At the level of a mean-field microkinetic model on r2SCAN+rVV10//rev-vdW-DF2 (worse than guessing on published processes), thermal ALD of ScSi on Sc/Si-terminated ScSi(010) (axes c < a < b) from Sc(MeCp)3, then SiH3Cl (doses: 10 Pa for 2 s then 100 Pa for 10 s, with 5 s purges) (remark: this model missed its lab check; the model has no silicide that is richer in Si; growth from the precursor alone may be false; the precursor already loosens a ligand as it lands; the model has no sink for the precursor's carbon, so any that stays limits growth; no growth of ScSi, with solid SiC favoured; that may be false, as this functional puts deposition too far uphill) shows a net GPC (Sc, 200 °C) of 0.00 atoms/nm², a net GPC (Sc, 300 °C) of 0.00 atoms/nm² and a net GPC (Sc, 400 °C) of 0.00 atoms/nm².